First-principles data

r2SCAN predicts that TaNb6Ru in I4/mmm has a real part of the dielectric constant at a wavelength of 633 nm of -7.0 and an imaginary dielectric function ε_2(633 nm) of 30.